Computed values

[GGA-PBEsol] EuAgTeF [P4/nmm], +3% axial strain along [110] at fixed cross-section: largest local spin magnetic moment μ_spin = 6.648 μB, strain energy = 4.446 meV/atom, uniaxial stress σ (positive in tension) = 2.434 GPa
[GGA-PBEsol] Zr3Pt3Al2Ga [Amm2]: 589 nm reflectivity = 57.95 %, RI at 589 nm = 3.642, imaginary part of the refractive index at 589 nm = 3.619, RI at 193 nm = 1.572, imaginary part of the refractive index at 193 nm = 2.201